DFT results

We ran r2SCAN+rVV10 on the reaction N(g) → N(surface) on N-adsorbed Rh(111) (θ = 5.4 N/nm², initially adsorbate-free surface) (surface area of 0.75 nm² per cell) (remark: this method missed its lab check; r2SCAN+rVV10's magnetism here may be an artefact) and found that its mean ΔE$_{rxn}$ from zero up to this coverage is -5.24 eV.